BaFe2P2I2 (Immm), +1% uniaxial strain along [100]
functional: LDA
net magnetic moment: 0.32 μB/atom

Fe2ZrHfSi2 (P-62m), fixed HfZrRe2Si2 cell
functional: GGA-PBE
net magnetic moment: 0.31 μB/atom

VTi2WSe8 (Cmm2)
functional: LDA
net magnetic moment: 0.02 μB/atom

VScAs3I3 (Pm), ε_biax = -2.4% in the (001) plane
functional: PBE+D3(BJ)
net magnetic moment: 0.28 μB/atom